Crystal & Space group & System & Theory & Theoretical electronic band gap [eV] & measured \\
\hline
URh5Al2 & I4/mmm & - & r²SCAN-L & 0.00 & - \\
FeCo$_{6}$Ga$_{3}$ & P2$_{1}$/m, #11 & uniaxial strain ∥ [100]: +3% & PBEsol & 0.00 & - \\
Zr$_{2}$GeP$_{3}$ & P$\bar{4}$m2, #115 & - & LDA & 0.00 & - \\
GaAl6NAs6 & Cm & - & HSE06 & 1.04 & - \\
TiRh2Al5 & Cm & -0.8% uniaxial strain along [001] & HSE03+SOC & 0.00 & - \\
ScNi$_{2}$Zn & P4/mmm, #123 & in the unit cell of TiNi$_{2}$Zn & HSE06 & 0.00 & - \\
C13H10N4S5 & C2 & - & rVV10 & 0.46 & - \\
SnGe2SiSe8 & P-4 & +0.5% biaxial strain in the (100) plane & WC & 1.72 & - \\
Ti$_{2}$Nb$_{3}$MoC$_{4}$ & P3m1, #156 & - & rMS-RPBEl & 0.00 & - \\
MnTiCl$_{6}$ & R$\bar{3}$, #148 & strained +2.25% in shear between [11$\bar{2}$0] and [0001] & PBEsol & 0.73 & - \\
Sc$_{2}$GeSe$_{4}$ & C2/m, #12 & - & HSE06 & 1.07 & - \\
α-NiMoO$_{4}$ & C2/m, #12 & under biaxial strain of +1.6% in the (001) plane & HISS & 4.93 & unstrained NiMoO4 (C2/m): band gap 2.2 eV \\